Simulation summary

Formula  Symmetry  measured  Functional  Remark  Heat of formation [eV per atom]
TaAs  I4_1md  -  RPA@r2SCAN  -  -0.6
Cs3RbAuBr3  Amm2  -  r2SCAN+D4  -  -1.7
ScGa3Se4Te2  C2  -  PET-OMAD-S (machine-learned potential)  -  -0.5
In3Al2P2Sb3  R3m  -  r2SCAN+D3(BJ)-ATM+SOC  doubtful: it includes the strain energy of another functional's geometry  -0.3
GaIn2B2N5  Cm  -  DFT (r2SCAN)  -  -0.3
Rb2PbSb2  Ibam  -  DFT-LDA  doubtful: it includes the strain energy of another functional's geometry  -0.2
BaSrSn  F-43m  -  vdW-DF2  -  -0.6
fluorite-type Al2Cu  -  Al2Cu (I4/mcm): formation enthalpy -9.75 kcal/mol (298 K)  DFT (r2SCAN)  -  -0.2
ScGeSbTe4  R3m  -  hybrid DFT (HSE06)  doubtful: it includes the strain energy of another functional's geometry  -0.6
Be4CdS5  I-4m2  -  DFT-LDA  -  -1.1
MgSb2F12  P-1  -  vdW-DF2  -  -2.7
Nb3Pt4  I4/mmm  -  DFT (r2SCAN)  -  -0.7